DFT results

A sheet of HfSTe was studied in GGA-PBE (remark: doubtful), where its conduction band minimum below the vacuum level equals 4.68 eV.
A two-dimensional crystal of platinum diselenide (PtSe2) was studied in PBE+rVV10L, where its conduction band minimum below the vacuum level equals 4.36 eV.
Within BLYP+D3, a two-dimensional crystal of ordered In0.5Ga0.5S (two layers, turned 180°, S over a hollow) (remark: doubtful) is found to have a conduction band minimum below the vacuum level of 4.44 eV.
Within GGA-PBE, a two-dimensional crystal of PtSSe (two layers, turned 180°, Se over Pt) (remark: doubtful) is found to have a conduction band minimum below the vacuum level of 5.43 eV.